{"formula": "BAl3SbAs3", "sg": "P3m1", "xc": "PET-OMAD-S (machine-learned potential)", "elastic constant C44 [GPa]": 31.59, "Poisson's ratio (Hill average)": 0.304, "Vickers hardness (empirical estimate) [GPa]": 4.707, "longitudinal speed of sound in a polycrystal [km/s]": 5.159, "transverse speed of sound in a polycrystal [km/s]": 2.740, "elastic Debye temperature [K]": 325.8}
{"formula": "NbAsP", "sg": "P-1", "xc": "DFT (r2SCAN)", "lattice constant a [Å]": 3.345, "lattice constant b [Å]": 4.845, "lattice constant c [Å]": 7.058, "density [g/cm³]": 6.381, "mean distance to the nearest neighbour [Å]": 2.552, "mean distance from Nb to its 11 nearest neighbours [Å]": 2.806}
{"formula": "HfRuI6", "sg": "P-31m", "case": "ε_biax = +1.5% in the (0001) plane", "xc": "PET-MAD-S 1.6+D3(BJ) (machine-learned potential)", "volume [Å³/atom]": 35.8}
{"formula": "Mg2GaSi", "sg": "Amm2", "case": "-2.25% uniaxial strain along [100], other dimensions held", "xc": "hybrid DFT (HSE06)", "remark": "without LO-TO splitting", "highest zone-center phonon [cm-1]": 353}
{"formula": "CsLiZnF6", "sg": "P312", "case": "+1.5% [11-20]/[1-100] shear strain", "xc": "DFT (r2SCAN)", "remark": "without LO-TO splitting", "highest zone-center phonon [cm-1]": 490}
{"formula": "VAu3", "sg": "Pm-3m", "xc": "hybrid DFT (HSE06)", "volume [Å³/atom]": 17.5}
{"formula": "AgCuZnGeTe4", "sg": "I-4", "xc": "MACE-MPA-0 (machine-learned potential)", "remark": "without LO-TO splitting", "highest zone-center phonon [cm-1]": 191}
{"formula": "half-Heusler HfIrSb", "xc": "DFT (LDA)", "formation energy [eV/atom]": -0.92}